Computed values

Formula & Symmetry & System & Method & Remark & Formation energy [eV] \\
\hline
Ge7Si & R3m, rhombohedral & neutral H at an interstitial site, Si-rich limit, 32-atom supercell & DFT-LDA & doubtful: it includes the strain energy of another functional's geometry & 0.83 \\
SnSi4Ge5 & I-4m2, tetragonal & neutral Si self-interstitial, pure-element reservoirs, 30-atom supercell & PET-MAD-S 1.6 (machine-learned potential) & - & 3.86 \\
IrCoCuAl3 & P4mm, tetragonal & neutral antisite Co on the Al sublattice (next to 6 Al, 4 Co and 4 Ir), pure-element reservoirs, 24-atom supercell & DFT-LDA & doubtful: it includes the strain energy of another functional's geometry & 2.22 \\
4H-germanium & P63/mmc, hexagonal & neutral vacancy (site 2 of 2), pure-element reservoirs, 32-atom supercell & DFT-LDA & doubtful: it includes the strain energy of another functional's geometry & 2.60 \\
WMoN2 & P63/mmc, hexagonal & neutral W vacancy, pure-element reservoirs, 32-atom supercell & PET-OMat-S (machine-learned potential) & - & 0.16 \\
TaVC & P3m1 & neutral Ta-on-V antisite, 27-atom cell, from the pure elements & DFT-LDA & doubtful: it includes the strain energy of another functional's geometry & -0.33 \\
GeSi9 & Cm, monoclinic & neutral Cu at an interstitial site, Si-rich limit, 30-atom supercell & DFT (PBE) & doubtful: it includes the strain energy of another functional's geometry & 1.59 \\
Ge4SSe2Te & R3m, rhombohedral & neutral antisite Se on the Ge sublattice (site 2 of 4), pure-element reservoirs, 32-atom supercell & PET-OMAD-S (machine-learned potential) & - & 1.02 \\
HfZrC2 & R-3m, rhombohedral & neutral Hf self-interstitial, pure-element reservoirs, 28-atom supercell & DFT (PBE) & - & 10.15 \\
NbW2MoSe8 & Pmm2, orthorhombic & neutral Se vacancy (next to 2 Nb and 1 W), pure-element reservoirs, 24-atom supercell & DFT (PBEsol) & doubtful: it includes the strain energy of another functional's geometry & 2.54 \\
ZrNbCN & R3m, rhombohedral & neutral antisite C on the N sublattice, pure-element reservoirs, 28-atom supercell & SevenNet-0 (machine-learned potential) & - & 1.11 \\
Y3Sc5N8 & Pmm2, orthorhombic & neutral N vacancy (site 4 of 6), pure-element reservoirs, 32-atom supercell & PET-OMat-S (machine-learned potential) & - & 3.34 \\
carbon & R-3m, rhombohedral & neutral Li at an interstitial site, pure-element reservoirs, 36-atom supercell & PET-OMat-S (machine-learned potential) & doubtful: it includes the strain energy of another functional's geometry & -0.61 \\
MgCdZn2S4 & Amm2, orthorhombic & neutral S vacancy (next to 2 Mg and 2 Zn), pure-element reservoirs, 32-atom supercell & LAK & doubtful: it includes the strain energy of another functional's geometry & 4.46 \\
InGaAsP & Pmm2 & neutral P vacancy (next to 4 Ga), 24-atom cell, from the pure elements & revPBE & doubtful: it includes the strain energy of another functional's geometry & 2.20 \\
Ca2Mg4AsN3 & Cm, monoclinic & neutral As vacancy, pure-element reservoirs, 50-atom supercell & DFT (PBE) & - & 2.22 \\
Sn2Si5Ge7 & Imm2, orthorhombic & neutral Sn vacancy, pure-element reservoirs, 28-atom supercell & DFT-LDA & doubtful: it includes the strain energy of another functional's geometry & 2.86 \\
In2PSb & R3m, rhombohedral & neutral P vacancy, pure-element reservoirs, 28-atom supercell & DFT (r2SCAN) & - & 2.38 \\
Ge3Si3N8 & Cc & neutral Si-on-Ge antisite (site 2 of 3), 28-atom cell, from the pure elements & PET-MAD-S 1.6 (machine-learned potential) & - & -2.48 \\
GeSi5 & P3m1, trigonal & neutral F at an interstitial site, Ge-rich limit, 24-atom supercell & AM05 & doubtful: it includes the strain energy of another functional's geometry & -1.38 \\
Ta4GeC3 & P-43m & neutral Ge vacancy, 64-atom cell, from the pure elements & PET-OMat-S (machine-learned potential) & - & 1.56 \\
InGaAlP3 & P3m1, trigonal & neutral antisite Ga on the In sublattice (site 2 of 2), pure-element reservoirs, 36-atom supercell & PET-OMat-S (machine-learned potential) & - & -0.55 \\
MoAs & P63/mmc & neutral As interstitial, 32-atom cell, Mo-rich & DFT (PBEsol) & doubtful & 6.18 \\
SnSi3 & P-3m1, trigonal & neutral antisite Si on the Sn sublattice, Sn-rich limit, 32-atom supercell & PET-OMAD-S (machine-learned potential) & - & -0.54 \\
KNaLi2Se2 & P4mm, tetragonal & neutral Se vacancy (site 2 of 2), pure-element reservoirs, 24-atom supercell & AM05 & doubtful: it includes the strain energy of another functional's geometry & 4.08 \\
TiAl2 & Cmmm, orthorhombic & neutral C at an interstitial site, Ti-rich limit, 36-atom supercell & DFT (PBEsol) & - & 0.15 \\
Si4C3Ge & Amm2, orthorhombic & neutral Ge vacancy, pure-element reservoirs, 32-atom supercell & DFT (r2SCAN) & - & -0.78 \\
YSc2InN4 & R3m, rhombohedral & neutral antisite In on the Y sublattice, pure-element reservoirs, 32-atom supercell & DFT (PBEsol) & - & 3.83 \\
HgZnS2 & P63mc & neutral S vacancy (next to 1 Hg and 3 Zn), 32-atom cell, from the pure elements & SevenNet-0 (machine-learned potential) & - & 2.04 \\
Ga2AlAsSb2 & P3m1, trigonal & neutral Al vacancy, pure-element reservoirs, 24-atom supercell & DFT-LDA & doubtful: it includes the strain energy of another functional's geometry & 2.37 \\
pyrochlore indium digermanate & - & neutral In vacancy, pure-element reservoirs, 44-atom supercell & MACE-MPA-0+D3(BJ) (machine-learned potential) & - & 7.32 \\
CuPt-ordered GaAlAs2 & R3m & neutral F interstitial, 28-atom cell, from the pure elements & DFT (PBEsol) & - & -2.39 \\